First-principles data

Compound, Case, Method, Ge–F separation for the bond created by the reaction [Å], Mayer bond order (MBO) of the Ge–F bond created during the reaction
the product complex of the gas-phase ligand exchange MoF6 + GeH4 → MoHF5 + GeH3F, singlet, ωB97X-D3(BJ), 1.81, 0.67